Simulation summary

PET-OMat-S (machine-learned potential) run on Ge3Si3N8 (C2), neutral nitrogen vacancy (V(N)) (site 4 of 4), 28-site supercell, all Δμ = 0 relative to the elemental phases finished: defect formation energy = 3.65 eV
PBEsol run on intermetallic SrAl4 (I4/mmm), neutral aluminum vacancy (V(Al)) (5-fold site), Sr-rich environment, 25 atoms per supercell finished: defect formation energy = 0.58 eV
PBEsol run on MoCr3B4 (molybdenum chromium boride) (Amm2), neutral chromium vacancy (V(Cr)) (site 1 of 2), 24-site supercell, all Δμ = 0 relative to the elemental phases finished: defect formation energy = 2.58 eV
PET-OMat-S (machine-learned potential) run on HfZr2TiN4 (hafnium zirconium titanium nitride) (R3m), neutral carbon interstitial (C(i)), 32-site supercell, all Δμ = 0 relative to the elemental phases finished: defect formation energy = 4.37 eV
PBEsol run on 2H-SiC (P63mc), neutral C vacancy, 48-atom cell, C-rich finished: defect formation energy = 4.89 eV
PBE run on InGa3As2Sb2 (Amm2), neutral antisite arsenic on the antimony sublattice (As(Sb)) (next to 4 Ga), 32-site supercell, all Δμ = 0 relative to the elemental phases finished: defect formation energy = -0.17 eV
PBEsol run on Mo2SSe2Te (P3m1), neutral Se vacancy (site 1 of 2), 24-atom cell, from the pure elements (remark: doubtful: it includes the strain energy of another functional's geometry) finished: defect formation energy = 3.13 eV
PBE run on α-ZrSi, neutral oxygen interstitial (O(i)), Si-rich environment, 32 atoms per supercell (remark: doubtful: it includes the strain energy of another functional's geometry) finished: defect formation energy = -1.54 eV
LDA run on Ga2PSb (R3m), neutral hydrogen interstitial (H(i)), 28-site supercell, all Δμ = 0 relative to the elemental phases (remark: doubtful: it includes the strain energy of another functional's geometry) finished: defect formation energy = 0.66 eV
LDA run on YSc2In2N5 (yttrium scandium indium nitride) (R-3m), neutral antisite indium on the scandium sublattice (In(Sc)), 30-site supercell, all Δμ = 0 relative to the elemental phases (remark: doubtful: it includes the strain energy of another functional's geometry) finished: defect formation energy = 4.51 eV
LDA run on Cd2SSe (R-3m), neutral Se-on-S antisite, 28-atom cell, from the pure elements (remark: doubtful: it includes the strain energy of another functional's geometry) finished: defect formation energy = 0.28 eV
PET-OMat-S (machine-learned potential) run on HfZrO4 (hafnium zirconium oxide) (P-4m2), neutral hafnium vacancy (V(Hf)), 24-site supercell, all Δμ = 0 relative to the elemental phases finished: defect formation energy = 16.35 eV
LDA run on SnGe3Se3Te (Pm), neutral antisite tin on the germanium sublattice (Sn(Ge)) (site 2 of 3), 32-site supercell, all Δμ = 0 relative to the elemental phases finished: defect formation energy = -0.22 eV
PET-OMat-S (machine-learned potential) run on bulk Janus 2H-MoSSe, neutral antisite selenium on the sulfur sublattice (Se(S)), 24-site supercell, all Δμ = 0 relative to the elemental phases (remark: doubtful: it includes the strain energy of another functional's geometry) finished: defect formation energy = 0.36 eV
PET-MAD-S 1.6 (machine-learned potential) run on Ti2TaNbSi8 (titanium tantalum niobium silicide) (Cm), neutral silicon vacancy (V(Si)) (site 5 of 6), 24-site supercell, all Δμ = 0 relative to the elemental phases finished: defect formation energy = 0.11 eV
r²SCAN run on GeSi3O8 (P2/m), neutral silicon vacancy (V(Si)) (site 1 of 2), 48-site supercell, all Δμ = 0 relative to the elemental phases (remark: doubtful: it includes the strain energy of another functional's geometry) finished: defect formation energy = 15.29 eV